DFT results

When a complex of phosphorus replacing silicon and vanadium replacing silicon in 4H-CSi (4H polytype, charge 0, C1 symmetry, atom: the defect's P, with 4 C as neighbours) is calculated with r²SCAN, the ωE (stiffest axis, all other atoms clamped) is 539 cm-1, the Einstein wavenumber along the intermediate principal axis (all other atoms fixed) is 507 cm-1 and the Einstein-oscillator wavenumber ν̃_E for one atom vibrating along its axis of smallest force constant in an otherwise rigid lattice is 501 cm-1.